Compound  Space group  Theory  Calculated energy band gap [eV]
IrSi64  P-43m  HSE06  0.0